| Crystal | Space group | System | Method | Remark | Result |
|---|---|---|---|---|---|
| YWF6 | #225 | +1% biaxial strain in the (001) plane | r2SCAN | - | density of states within about 0.2 eV of the Fermi level 1.736 states/eV per atom; energy relative to the unstrained cell 2.451 meV/atom; mean in-plane stress, positive in tension 2.394 GPa |
| V4C2GaSn | #187 | - | AM05 | - | density of states within about 0.2 eV of the Fermi level 0.640 states/eV per atom |
| La2Ru4GeSb3 | #115 | - | LDA | doubtful | density of states within about 0.2 eV of the Fermi level 0.762 states/eV per atom |
| Hf2FeCo2 | Immm | - | PBEsol | - | density of states within about 0.2 eV of the Fermi level 1.024 states/eV per atom; spin polarisation near the Fermi level -17.77 %; largest spin moment on one atom 1.986 μB |
| Co5Al | #189 | - | PBEsol | - | density of states within about 0.2 eV of the Fermi level 1.277 states/eV per atom; spin polarisation near the Fermi level -63.32 %; largest spin moment on one atom 1.383 μB; magnetocrystalline anisotropy (positive for an easy axis) 0.002 meV/atom; magnetocrystalline anisotropy per volume (positive for an easy axis) 0.035 MJ/m³; orbital moment of the most magnetic element 0.067 μB |
| Co4Cu5Ni | #10 | +0.8% uniaxial strain along [100] | EV93 | - | density of states within about 0.2 eV of the Fermi level 0.934 states/eV per atom; spin polarisation near the Fermi level -64.17 %; largest spin moment on one atom 1.773 μB |
| CoPd3Fe3 | #160 | - | PBEsol | - | density of states within about 0.2 eV of the Fermi level 0.985 states/eV per atom; spin polarisation near the Fermi level -67.18 %; largest spin moment on one atom 2.949 μB |
| IrB | #63 | +3% biaxial strain in the (010) plane, other dimensions held | HSE06 | - | density of states within about 0.2 eV of the Fermi level 0.072 states/eV per atom; energy relative to the unstrained cell 41.77 meV/atom; mean in-plane stress, positive in tension 18.76 GPa |
| V5Pb | #65 | - | rVV10 | - | density of states within about 0.2 eV of the Fermi level 0.947 states/eV per atom |
| SnReS2Se2 | #12 | - | LDA | - | density of states within about 0.2 eV of the Fermi level 0.833 states/eV per atom; spin polarisation near the Fermi level 15.28 % |
| Ba2ZnAg3Sn4 | #115 | - | optB88-vdW | - | density of states within about 0.2 eV of the Fermi level 0.440 states/eV per atom |
| ordered Sn0.4Si0.2Ge0.4 | #160 | - | OFR2 | - | density of states within about 0.2 eV of the Fermi level 0.083 states/eV per atom |
| Sr4AgCu3 | #25 | -1% uniaxial strain along [100] | BEEF-vdW | - | density of states within about 0.2 eV of the Fermi level 0.574 states/eV per atom |
| Pd3Sn | #225 | on the lattice of Ni3Sn | r2SCAN | - | density of states within about 0.2 eV of the Fermi level 0.303 states/eV per atom; mean Fermi velocity 10.88 10⁵ m/s |
| PtLi | Pmmn | on the lattice of PtPd | SCAN+rVV10 | - | density of states within about 0.2 eV of the Fermi level 0.596 states/eV per atom; mean Fermi velocity 4.217 10⁵ m/s |
| ordered Ta0.5Nb0.5Co2Mo | #115 | +0.5% biaxial strain in the (001) plane | OFR2 | - | density of states within about 0.2 eV of the Fermi level 1.343 states/eV per atom |
| PtTaF6 | #12 | - | LDA | - | density of states within about 0.2 eV of the Fermi level 0.490 states/eV per atom |
| La5RuSe4 | #87 | - | rMS-RPBEl | - | density of states within about 0.2 eV of the Fermi level 0.861 states/eV per atom |
| W4AuGeC2 | #187 | - | rMS-RPBEl | - | density of states within about 0.2 eV of the Fermi level 0.551 states/eV per atom |
| Hf2FeAl | #123 | - | PBEsol+SOC | - | density of states within about 0.2 eV of the Fermi level 0.620 states/eV per atom; largest spin moment on one atom 1.156 μB; largest orbital moment on one atom, in size 0.043 μB |
| FePt2Ni | #123 | +2.25% shear strain between [110] and [001] | r2SCAN-L | - | density of states within about 0.2 eV of the Fermi level 0.784 states/eV per atom; mean Fermi velocity 3.497 10⁵ m/s; spin polarisation near the Fermi level -57.29 %; largest spin moment on one atom 3.233 μB; energy relative to the unstrained cell 2.187 meV/atom; shear stress 2.338 GPa |
| Ta3CrAl2C2 | #156 | +3% biaxial strain in the (0001) plane, other dimensions held | r2SCAN | - | density of states within about 0.2 eV of the Fermi level 0.426 states/eV per atom; energy relative to the unstrained cell 33.62 meV/atom; mean in-plane stress, positive in tension 12.27 GPa |
| Cr2Ir | Cmcm | -1.5% biaxial strain in the (001) plane | r2SCAN | doubtful: the average over energy may be far from the value at the Fermi level itself, and can even change the other way | density of states within about 0.2 eV of the Fermi level 1.133 states/eV per atom |
| FeCo2Ge | #123 | +1.6% biaxial strain in the (001) plane, other dimensions held | PBEsol | - | density of states within about 0.2 eV of the Fermi level 0.745 states/eV per atom; mean Fermi velocity 2.668 10⁵ m/s; spin polarisation near the Fermi level -48.51 %; largest spin moment on one atom 2.759 μB; magnetocrystalline anisotropy (positive for an easy axis) -0.057 meV/atom; magnetocrystalline anisotropy per volume (positive for an easy axis) -0.788 MJ/m³ |
| ScNi2Pt2Au | Imm2 | +2.4% biaxial strain in the (001) plane, other dimensions held | OFR2 | - | density of states within about 0.2 eV of the Fermi level 0.854 states/eV per atom |
| PtAuAg2 | #166 | - | r2SCAN | - | density of states within about 0.2 eV of the Fermi level 0.329 states/eV per atom; mean Fermi velocity 10.04 10⁵ m/s |
| TaHg3 | #187 | on the lattice of TaAu3 | PBEsol | - | density of states within about 0.2 eV of the Fermi level 0.501 states/eV per atom; mean Fermi velocity 5.305 10⁵ m/s; shear modulus (Hill average) 57.85 GPa; Young's modulus (Hill average) 160.6 GPa; elastic constant C11 308.5 GPa; elastic constant C12 222.1 GPa |
| InMgSb | R3m | -1.2% biaxial strain in the (0001) plane | HSE06 | - | density of states within about 0.2 eV of the Fermi level 0.295 states/eV per atom |
| Sc2InB2N5 | R3m | at 1.5 GPa | SCAN | - | density of states within about 0.2 eV of the Fermi level 0.375 states/eV per atom |
| ScNbBi | I4/mmm | on the lattice of ScZrBi | PBEsol | - | density of states within about 0.2 eV of the Fermi level 0.783 states/eV per atom |
| In2AlSe4 | #82 | -1.5% biaxial strain in the (001) plane | MGGAC | - | density of states within about 0.2 eV of the Fermi level 0.350 states/eV per atom |
| Sc4RuCo | #97 | at 8 GPa | r2SCAN+SOC | - | density of states within about 0.2 eV of the Fermi level 0.890 states/eV per atom |